Simulation summary

Q: What does HSE06 give for indium interstitial close to the amorphous HfO2/amorphous In3GaZn2O8 interface (5.3 Å into the amorphous HfO2 from interface 1, bonded to 6 O at charge +3, bonded to 1 Hf + 4 O at charge +1) (remark: one site in one model; a metastable level; includes a wider rearrangement of the stack; the defect moves or rebonds away from this site; not converged with the cell's size; this method missed its lab check; includes rebonding)?
A: The vertical level above valence band of amorphous In3GaZn2O8 (charge +1 to +2) is 0.39 eV, the relaxation energy after the vertical transition (charge +1 to +2) is 1.72 eV and the mass-weighted displacement ΔQ between the charge states (+2/+1) is 25.2 amu^½ Å.

Task: estimate the DD-r²SCAN result for indium-site molybdenum neighboring a native oxygen interstitial in cubic indium(III) oxide (ground-state configuration in each charge state) (remark: not checked against measurements).
Answer: relaxation volume (charge 0) 1.7 Å³